formula	symmetry	theory	lowest zone-centre optic mode frequency (negative when imaginary) [cm^-1]
tetragonal SrPt<sub>2</sub>P<sub>2</sub>	I4/mmm	PET-OMat-S (machine-learned potential)	-63.53
tetragonal In<sub>2</sub>BiTe	P4/mmm	DFT (PBEsol)	12.86